Simulation summary

Within DD-PBE0 on HSE06 geometries, a defect pair of a scandium-for-aluminum substitution and a vacancy on the aluminum sublattice in 2H-AlN (charge 0, spin 3/2, about Cs symmetry, nucleus: Al with 4 N at 1.87 to 1.89 Å, 1.87 Å from the atom with the most spin, mean of 2 alike, the higher in isotropic coupling's size of 2 such) (remark: the sign means little, as η is near 1) is found to have a ²⁷Al nuclear quadrupole coupling constant (NQCC) of 2.67 MHz.